Simulation summary

## amorphous HfO2 with 6.7 OH per nm², surface Hf atom (bonded to 6 O, and to I of the adsorbate; 3.3 Å below the adsorbate-free surface's top heavy atom) beside intact adsorbed EtI, coverage 0.84 per nm²
PBEsol ΔSCF on r2SCAN+rVV10 geometries results
remark: its lab check passed, but had no case like this; one small patch, and a learned potential made the glass; its calibration, in a metal, may not carry over; less sure for a transition metal in a compound
E_B(Hf 4f7/2) (adsorbate-free surface E_vac = 0, calibrated to one experimental line): 20.40 eV